Task: estimate the PBEsol+D3(BJ) result for a neutral Rb interstitial in Rb4AuBr3 (space group Cmmm) (32-atom cell) (remark: doubtful: the moment doesn't fit the electron count, so bands are partly filled on this k-mesh).
Answer: computed widest band gap in the vicinity of the Fermi level 3.131 eV and computed gap between the highest occupied and lowest unoccupied levels 0.000 eV

Task: estimate the B1WC result for a cerium-on-titanium substitution in tetragonal lead(II) titanate (25% Ce doping).
Answer: computed widest band gap in the vicinity of the Fermi level 2.687 eV and computed gap between the highest occupied and lowest unoccupied levels 2.687 eV

Task: estimate the DD-PBE0 result for MgPb2S3 (space group P-3m1).
Answer: computed widest band gap in the vicinity of the Fermi level 0.782 eV and computed gap between the highest occupied and lowest unoccupied levels 0.782 eV

Q: What does DD-PBE0 give for KLiS (space group P63/mmc)?
A: The computed widest band gap in the vicinity of the Fermi level is 4.888 eV and the computed gap between the highest occupied and lowest unoccupied levels is 4.888 eV.

Q: What does HSE06 give for tetragonal ordered Ga0.5Al0.5As0.5Sb0.5 (space group P-4m2, #115)?
A: The computed widest band gap in the vicinity of the Fermi level is 1.191 eV and the computed gap between the highest occupied and lowest unoccupied levels is 1.191 eV.

Task: estimate the PBEsol result for monoclinic ordered Ga0.75Al0.25As0.5Sb0.5 (space group C2, #5).
Answer: computed widest band gap in the vicinity of the Fermi level 0.471 eV and computed gap between the highest occupied and lowest unoccupied levels 0.471 eV

Task: estimate the LDA result for S substituting for As (site 2 of 2) in In2Al3As4Sb (space group I-4m2) (1 in 12).
Answer: computed widest band gap in the vicinity of the Fermi level 0.395 eV and computed gap between the highest occupied and lowest unoccupied levels 0.000 eV

When undoped TeO2 (α, P41212) is measured, the optical gap is 3.75 eV.
Task: estimate the HSE06 result for a boron-on-tellurium substitution in paratellurite (tellurium(IV) oxide) (on 1 of 8 sublattice sites).
Answer: computed widest band gap in the vicinity of the Fermi level 3.671 eV and computed gap between the highest occupied and lowest unoccupied levels 0.000 eV